DFT results

[PBEsol] TiV3Rh2Pt2 (Fmmm, no. 69): longitudinal speed of sound in a polycrystal = 5.813 km/s, transverse speed of sound in a polycrystal = 3.110 km/s, elastic Debye temperature = 431.6 K
[PBEsol] Pt2B (Pnnm, no. 58): elastic Debye temperature = 271.8 K